Simulation summary

Cd segregated at the Σ9 (221)[1-10] symmetric tilt grain boundary in fcc Al, solute on the roomiest Al site, 0.96 nm² of boundary per solute atom by r²SCAN (remark: this method missed its lab check) => solute segregation energy, referenced to a substitutional site in bulk Al (negative values favour segregation) -0.30 eV